Computed values

ωB97M-V/SMD//B3LYP-D4 gives the seventh transition state in the aqueous cleavage of the Si-N bond of Si(NH2)2F-NHSiH3 (a cluster model of silicon nitride) by water (helped by H2SO4) (3 further explicit waters, etchant at 1 mol/L, its parts already together, associative path; at this point: Si-O forms) a Wiberg bond index (WBI) for the Si-N bond to the departing group of 0.53, a central Si atomic charge (IAO) of 1.86 e, an IAO charge q(N) of the leaving atom of -0.95 e and a Wiberg bond index of the forming Si–O bond of 0.05. ωB97M-V/SMD//B3LYP-D4 gives intermediate 1 for Si-N cleavage of Si(NH2)2F-NHSiH3 (Si3N4 cluster model) by H3PO4 in aqueous solution (2 further explicit waters, etchant at 1 mol/L, associative path; at this point: adduct) a Wiberg bond index (WBI) for the Si-N bond to the departing group of 0.79, a central Si atomic charge (IAO) of 1.81 e, an IAO charge q(N) of the leaving atom of -1.18 e and a Wiberg bond index (WBI) for the new Si-O bond of 0.59. ωB97M-V/SMD//B3LYP-D4 gives the third intermediate in the aqueous cleavage of the Si-N bond of SiF3-NHSiH3 (a cluster model of silicon nitride) by water (helped by NH3) (3 further explicit waters, etchant at 1 mol/L, associative path; at this point: adduct) a Wiberg bond index (WBI) for the Si-N bond to the departing group of 0.44, a central Si atomic charge (IAO) of 1.99 e, an IAO charge q(N) of the leaving atom of -0.95 e and a Wiberg bond index (WBI) for the new Si-O bond of 0.78. ωB97M-V/SMD//B3LYP-D4 gives the second transition state in the aqueous cleavage of the Si-N bond of SiCl(OH)2-NHSiH3 (a cluster model of nitride with leftover Cl) by F⁻ (3 further explicit waters, etchant at 1 mol/L, associative path; at this point: Si-N breaks and 2 H transfers) a Wiberg bond index (WBI) for the Si-N bond to the departing group of 0.48, a central Si atomic charge (IAO) of 1.75 e and an IAO charge q(N) of the leaving atom of -1.03 e.